Simulation summary

Compound & Symmetry & Method & Remark & Result \\
\hline
Y₂PrK₃Te₆ & C2/m & HSE06 & 4f levels left out & calculated direct gap E_g^dir 2.55 eV; calculated band-gap energy (incl. SOC) 1.65 eV; calculated lowest direct bandgap including spin-orbit interaction 2.43 eV \\
FeV₃ & Fm-3m & r2SCAN & - & mean combined spin moment of each Fe atom and the polarization it induces 1.51 μB \\
Zn₉HfMg₂ & R-3m & r2SCAN & - & d_NN(Zn–Zn) 2.52 angstrom; shortest Mg–Zn bond length 2.92 angstrom; shortest Hf–Zn bond length 2.96 angstrom \\
AlGa₂Ti & I-4m2 & r2SCAN & - & bulk modulus B 115 GPa \\
HfMnSr₂O₆ & C2/m & r2SCAN+U & - & largest sphere-integrated spin magnetisation 2.57 μB \\
CoScSi₂ & Immm & r2SCAN & - & 450 nm reflectance 46 %; 550 nm reflectance 43 %; 633 nm reflectance 44 %; 650 nm reflectance 45 % \\
BaMn2Ru4O11 & C2/c & r2SCAN+U & - & mean Bader atomic volume of barium 21.8 Å³; mean Bader atomic volume of manganese 9.0 Å³; mean Bader atomic volume of ruthenium 11.0 Å³; mean Bader atomic volume of oxygen 11.2 Å³ \\
Ti3Cu4Si2 & P-62m & r2SCAN & - & mean atoms-in-molecules (AIM) charge on Ti 1.39 e; mean atoms-in-molecules (AIM) charge on Cu -0.53 e; mean atoms-in-molecules (AIM) charge on Si -1.02 e \\